Simulation summary

The (11-20) surface of CdSnAs2 (space group R-3m) (6.0 Å film) was studied in DFT (PBEsol), where its surface energy equals 0.71 J/m2.

A neutral W vacancy in WMoN2 (space group P-6m2) (36-atom cell, from the pure elements) was studied in MACE-MPA-0 (machine-learned potential), where its formation energy equals 0.08 eV.

Within r2SCAN meta-GGA, F substituting for O (6-fold site) in tetragonal BaPbO3 (space group I4/mcm) (16.7% F) is found to have a calculated widest gap near the Fermi level of 0.348 eV and a calculated gap between filled and empty levels of 0.000 eV.

Within DFT (PBEsol), the (111) face of cubic diamond (C) (16.4 Å slab, dangling bonds saturated with H) is found to have an ionization potential of 3.48 eV.